DFT results

According to hybrid DFT (HSE06), AgScSe2 (10-10) (No. 164) (13.4 Å thick layer) has a VBM depth below vacuum of 5.97 eV.
According to DFT (LDA), a sheet of ordered Hf0.5Zr0.25Ti0.25Se2 (No. 3) (number of layers: 1) has a VBM depth below vacuum of 5.78 eV.
At the HSE03 level, a neutral F vacancy (Vac_{F}) (site 2 of 3) in a sheet of F8MgO2V2 (26-atom supercell) (remark: doubtful) shows a VBM depth below vacuum of 7.15 eV.
According to DFT-PBEsol, the (10-10) surface of MgCdZnS3 (P63mc) (10.3 Å film) has a VBM depth below vacuum of 4.39 eV.
At the HSE06@PBE level, IKO3 (010) (No. 11) (6.4 Å thick layer) shows a VBM depth below vacuum of 7.69 eV.
According to DFT (r2SCAN), a (110) film of TiVO4 (about 14 Å thick ({112} on the underlying tetragonal axes)) has a VBM depth below vacuum of 5.39 eV.
At the DFT (r2SCAN) level, ordered Ga0.75Al0.25N (11-20) (No. 160) (4.7 Å thick layer) shows a VBM depth below vacuum of 5.60 eV.
At the SOGGA level, a sheet of F2MnS6 (No. 12) (2 ML) (remark: not the ground state) shows a VBM depth below vacuum of 4.95 eV.